| Formula | Symmetry | System | Functional | Remark | Result |
|---|---|---|---|---|---|
| Al₂PAs | Cm | - | GGA-PBE | - | unit cell dimension a 6.877 Å; lattice parameter b 11.92 Å; c 6.876 Å; mass density 2.997 g/cm3; nearest-neighbor distance averaged over all atoms 2.409 Å; β (conventional cell) 109.4 ° |
| Ta₃In₅ | Im3̄m | - | PET-OMAD-S (machine-learned potential) | - | elastic constant C11 63.10 GPa; elastic constant C12 152.3 GPa; elastic constant C44 63.75 GPa; max. Γ phonon freq. (computed cell) 188.9 cm-1 |
| RbH | I4/mmm | neutral H self-interstitial, under -2% of biaxial strain in the (001) plane, 32-atom cell | GGA-PBEsol | doubtful | total magnetic moment per cell 1 Bohr magnetons |
| In3Al2As5 | R3m | neutral In-on-Al antisite (site 1 of 2), 40-atom cell | r2SCAN meta-GGA | - | average nearest-neighbor outward relaxation at the defect site 0.128 Å; max. displacement of host atoms 0.147 Å |
| Al2MnCu | P4/mmm | (110) surface, 4.0 Å film | r2SCAN meta-GGA | doubtful: it includes the strain energy of another functional's geometry | γ_surf 1.45 J/m² |
| InS | P6̄m2 | atomically thin sheet, 2 layers | HSE06+D3(BJ) | - | valence band maximum below the vacuum level 6.57 eV |
| Sn₂GeSi₃C₆ | P6̄2m | - | r²SCAN+rVV10 | - | calculated energy gap 1.04 eV |
| GeSi₅C₅Sn | P3m1 | - | r²SCAN+rVV10 | - | average DOS within approximately ±0.4 eV of the Fermi level 0.107 states/eV per atom |
| BeCd2Te3 | Imm2 | - | GGA-PBEsol | doubtful | εs 11.1 |
| In₂GaAlSb₄ | Pmm2 | - | GGA-PBEsol | - | bulk elastic modulus 44 GPa |
| Sn₂GeSi | P3m1 | neutral Sn vacancy (next to 4 Sn), 32-atom cell | GGA-PBEsol | - | average DOS within approximately ±0.4 eV of the Fermi level 0.263 states/eV per atom |
| In₂AlAs₃ | Cm | neutral In vacancy, 30-atom cell | GGA-PBE | - | average nearest-neighbor outward relaxation at the defect site -0.255 Å; max. displacement of host atoms 0.355 Å |
| NbMo₂ | - | (101̄0) thin film, about 12 Å thick ({211} on the underlying cubic axes), with Re for the outermost Mo | GGA-PBEsol | - | work function 4.53 eV |
| Ga2Al2N3P | Pmm2 | neutral Al-on-Ga antisite (next to 4 N), 32-atom cell | DFT-LDA | - | average nearest-neighbor outward relaxation at the defect site -0.048 Å; max. displacement of host atoms 0.049 Å |
| Cd₂Zn₃S₅ | Cm | - | GGA-PBE | - | unit cell dimension a 6.874 Å; lattice parameter b 3.969 Å; c 16.54 Å |
| Ag₂ZnSnO₄ | C2/m | - | MACE-MPA-0 (machine-learned potential) | - | formation energy from the elements -1.16 eV per atom |
| AgAl₆ | R3̄ | Cd dopant on an Ag site, 1 in 4 | GGA-PBEsol | - | average DOS within approximately ±0.4 eV of the Fermi level 0.386 states/eV per atom |
| MoSSe | P6₃mc | atomically thin sheet, 2 layers | r2SCAN meta-GGA | doubtful | valence band maximum below the vacuum level 6.05 eV |
| LuNbO4 | P2/c | - | r2SCAN meta-GGA | doubtful: it includes the strain energy of another functional's geometry | formation energy from the elements -3.54 eV per atom |
| HfZrS₃Se | P3m1 | I dopant on a S site (site 1 of 3), 1 in 12 | PBE+D3(BJ) | - | unit cell dimension a 3.650 Å; c 11.98 Å; average bond length at the dopant site (3 nearest neighbors) 2.944 Å; volume change per atom 3.151 % |
| MgZnSe₂ (112̄0) | R3m | 4.1 Å film | GGA-PBE | - | valence band maximum below the vacuum level 6.12 eV |
| Co2Cu | P-3m1 | - | GGA-PBEsol | - | average DOS within approximately ±0.2 eV of the Fermi level 0.733 states/eV per atom; average vF 3.778 10⁵ m/s; spin polarization P close to the Fermi level -53.69 %; highest spin moment of any atom 1.621 Bohr magnetons; Voigt–Reuss–Hill shear modulus 92.82 GPa; modulus of elasticity (Hill average) 241.1 GPa |
| TaWSSe3 | Pm | As substituting for Se (site 5 of 6), 8.33% As | PBE+D3(BJ) | - | unit cell dimension a 5.736 Å; lattice parameter b 3.302 Å; c 12.61 Å; average bond length at the dopant site (3 nearest neighbors) 2.632 Å; volume change per atom -0.526 % |
| WMoSe₄ | P6̄m2 | As dopant on a Se site (next to 3 Mo), 1 in 16 | HSE06 hybrid DFT | doubtful | total magnetic moment per cell 0.500 Bohr magnetons; highest spin moment of any atom 0.149 Bohr magnetons |